First-principles data

formula	system	method	remark	result
reduced-density amorphous SiO2	one HF molecule, static structure, most stable location in one simulation box, center-to-nearest-atom distance in undisturbed glass: 2.65 Å, shortest contact: H···O 1.71 Å	r²SCAN+rVV10	the glass is a bond-switching model	Bader charge of the molecule -0.04 e; bond length in the molecule 0.950 Å; largest displacement of an atom of the glass 0.07 Å; strain energy of the glass 0.06 eV
fluorosilicate glass (SiOF) with 7% F (modelled as Si36F8O68)	one NH3 molecule, at one cell's bottleneck, centred 2.26 Å from the nearest atom of the undisturbed glass, closest contact H to O 2.19 Å, at the transition state	r²SCAN+rVV10	the glass is a bond-switching model; a lower path may be missing	Bader charge of the molecule 0.04 e; longest bond length in the molecule 1.019 Å; largest displacement of an atom of the glass 0.52 Å; strain energy of the glass 0.53 eV
B- and P-doped silica glass with B:P:Si = 3:2:14 (simulated as Si28B6P4O75)	one Cl2 molecule, migration saddle point at a single cell's bottleneck, within a ring of 11 Si, 2 B, 1 P and 14 O, nearest atom of the unperturbed glass 1.82 Å from the center, Cl–O the shortest contact at 2.68 Å	r²SCAN+rVV10	the glass is a bond-switching model	Bader charge of the molecule 0.01 e; bond length in the molecule 1.962 Å; largest displacement of an atom of the glass 1.01 Å; strain energy of the glass 0.78 eV
organosilicate glass (SiCOH) with two methyl groups to three Si (modelled as Si27C18O45H54)	one H2O molecule, at one cell's lowest site, centred 2.23 Å from the nearest atom of the undisturbed glass, closest contact H to O 1.88 Å, at rest	r²SCAN+rVV10	the glass is a bond-switching model	Bader charge of the molecule -0.02 e; longest bond length in the molecule 0.971 Å; largest displacement of an atom of the glass 0.36 Å; strain energy of the glass 0.07 eV
organosilica glass (SiCOH) with Si:CH3 = 3:1 (model composition Si30C10O55H30)	one HF molecule, static structure, most stable location in one simulation box, center-to-nearest-atom distance in undisturbed glass: 2.62 Å, shortest contact: H···O 1.67 Å	r²SCAN+rVV10	the glass is a bond-switching model	Bader charge of the molecule -0.04 e; bond length in the molecule 0.954 Å; largest displacement of an atom of the glass 0.12 Å; strain energy of the glass 0.06 eV
amorphous Si4O5N2 network	one HF molecule, transition state at the bottleneck of one cell, in a ring of 8 Si, 1 N and 7 O atoms, centered 2.34 Å from the nearest atom of the unperturbed glass, shortest contact H–O 1.80 Å	r²SCAN+rVV10	a learned potential made the glass; for the intact gas, which may also react with the glass; one of the path's saddles is unconfirmed, so the barrier may be too low; the top is approximate, as no saddle converged	Bader charge of the molecule -0.02 e; bond length in the molecule 0.945 Å; largest displacement of an atom of the glass 0.20 Å; strain energy of the glass 0.11 eV
a-Si:H with C_H = 10 at.% (simulation cell: H12Si108)	one N2 molecule, guest at the transition state, in the ring of 16 Si forming one cell's bottleneck, centered 1.34 Å from the nearest atom of the guest-free glass, with a closest N–H contact of 2.07 Å	r²SCAN+rVV10	a learned potential made the glass; for the intact gas, which may also react with the glass	Bader charge of the molecule -0.10 e; bond length in the molecule 1.115 Å; largest displacement of an atom of the glass 0.88 Å; strain energy of the glass 0.94 eV
silicon oxycarbide (amorphous, 9 at% C, 0 at% H, model formula Si42C10O64)	one H2O molecule, transition state at the bottleneck of one cell, in a ring of 14 Si, 2 C and 12 O atoms, centered 2.95 Å from the nearest atom of the unperturbed glass, shortest contact H–O 2.17 Å	r²SCAN+rVV10	the glass is a bond-switching model; for the intact gas, which may also react with the glass	Bader charge of the molecule 0.00 e; longest bond length in the molecule 0.966 Å; largest displacement of an atom of the glass 0.04 Å; strain energy of the glass 0.02 eV
amorphous SiOCN with 11% H (modelled as Si40O40N18C10H14)	one CO2 molecule, at one cell's lowest site, centred 2.89 Å from the nearest atom of the undisturbed glass, closest contact O to H 2.57 Å, at rest	r²SCAN+rVV10	the glass is a bond-switching model; for the intact gas, which may also react with the glass	Bader charge of the molecule -0.02 e; longest bond length in the molecule 1.170 Å; largest displacement of an atom of the glass 0.08 Å; strain energy of the glass 0.01 eV
a-SiCN:H (21 at.% H, Si46N32C26H28)	one CH4 molecule, at rest in the lowest-energy site of one cell, centered 2.3 Å from the nearest atom of the pristine glass, shortest H–H contact 1.98 Å	r²SCAN+rVV10	the glass is a bond-switching model; for the intact gas, which may also react with the glass	Bader charge of the molecule -0.01 e; longest bond length in the molecule 1.093 Å; largest displacement of an atom of the glass 0.16 Å; strain energy of the glass 0.04 eV